Q: What does hybrid DFT (HSE06) give for the zirconium–nitrogen complex (Zr_La–N_O) in hexagonal La2O3 (minimum-energy configuration at every charge state) (remark: it may have changed its form; not checked against measurements)?
A: The change in defect formation energy at +2% biaxial strain in the (001) plane for charge state -2, with the Fermi level at the VBM is -326 meV.